Computed values

ωB97M-V//ωB97X-D3(BJ) gives the gas-phase ligand exchange Cu(Me-amd) + Si2H6 → CuH + CH3NC(CH3)N(CH3)SiH2SiH3 (Me-amd: N,N'-dimethylacetamidinate) (remark: not checked against measurements; the saddle lies below the separated products) a H(TS) − H(separated reactants) at 298 K on the singlet (S = 0) surface of -66.5 kJ mol⁻¹. r²SCAN-D4//PBE0-D3(BJ) gives the gas-phase reaction GaMe2(vinyl) → GaHMe2 + C2H2 (remark: not checked against measurements) a ΔH‡ (298 K), one step of 200.8 kJ mol⁻¹.